We ran r2SCAN on Ru3MoHf2Si3 [Amm2] and found that its density is 10.38 g/cm³, its mean distance to the nearest neighbour is 2.521 Å, its lattice constant a is 3.678 Å, its lattice constant b is 10.96 Å, its lattice constant c is 6.673 Å and its mean distance from the Hf site to its 11 nearest neighbours is 2.838 Å.
When NiCo2Cu3 [P4/mmm] is calculated with PBE, the density is 8.873 g/cm³, the mean distance to the nearest neighbour is 2.481 Å, the lattice constant a is 2.481 Å, the lattice constant c is 11.16 Å and the mean distance from the Cu site to its 14 nearest neighbours is 2.671 Å.
We ran PBE+D3(BJ) on Cd2SnZnO4 [Amm2] (at 6 GPa) and found that its density is 7.515 g/cm³, its mean distance to the nearest neighbour is 2.144 Å and its shortest distance from O to its first shell of neighbours is 2.033 Å.
We ran PBEsol on Fe3Mg3As4 [P-43m] (remark: not the ground state) and found that its density is 4.959 g/cm³, its mean distance to the nearest neighbour is 2.431 Å, its lattice constant a is 5.655 Å and its mean distance from the Fe site to its 4 nearest neighbours is 2.325 Å.
When InRhLi2 [F-43m] is calculated with PBEsol, the density is 6.379 g/cm³, the mean distance to the nearest neighbour is 2.695 Å, the lattice constant a is 6.224 Å and the mean distance from the Rh site to its 8 nearest neighbours is 2.695 Å.
We ran r2SCAN+D3(BJ) on trigonal Se [P3121] and found that its density is 4.854 g/cm³, its mean distance to the nearest neighbour is 2.384 Å, its lattice constant c is 5.021 Å and its shortest distance from Se to another atom is 2.384 Å. In the lab, Se (P3121) shows a density of 4.82 g/cm³ (298 K) and a = 4.366, c = 4.954 Å (hexagonal A8).
We ran PBEsol on SiS2 [C2] and found that its density is 1.992 g/cm³, its mean distance to the nearest neighbour is 2.136 Å, its lattice constant a is 8.217 Å, its lattice constant b is 9.440 Å, its lattice constant c is 8.069 Å and its β of the conventional cell is 100.7 °. Experiment gives SiS2 (Ibam) a density of 2020 kg/m³, or 2.02 g/cm³ (298 K).
When HfS2 [P6_3/mmc] is calculated with PBE+D3(BJ), the density is 6.279 g/cm³, the mean distance to the nearest neighbour is 2.560 Å, the lattice constant a is 3.509 Å, the lattice constant c is 12.03 Å and the shortest distance from Hf to another atom is 2.560 Å. When HfS2 (P-3m1) is measured, the density is 6.03 g/cm³.
When Fe4RbCsAs4 [C2/m] (spins alternating (110) planes) is calculated with PBEsol, the density is 5.813 g/cm³ and the mean distance to the nearest neighbour is 2.560 Å.
When Hg2La [P6/mmm] is calculated with PBEsol, the density is 11.82 g/cm³, the mean distance to the nearest neighbour is 3.049 Å, the lattice constant a is 4.996 Å, the lattice constant c is 3.511 Å and the mean distance from the Hg site to its 3 nearest neighbours is 2.885 Å. Measurements on Hg2La (P6/mmm) find a = 4.95, c = 3.63 Å (C32).
When BPO4 [P21] (at 15 GPa) is calculated with PBEsol, the density is 3.232 g/cm³, the mean distance to the nearest neighbour is 1.452 Å and the shortest distance from B to another atom is 1.431 Å. In the lab, BPO4 (high-cristobalite type, I-4) at ambient pressure shows a density of 2.76 g/cm³ (flotation).
When Cd4Ni2Se3Te3 [Pm] is calculated with PBE, the density is 5.711 g/cm³, the mean distance to the nearest neighbour is 2.582 Å, the lattice constant a is 7.509 Å, the lattice constant b is 4.328 Å, the lattice constant c is 10.62 Å and the β of the conventional cell is 90.43 °.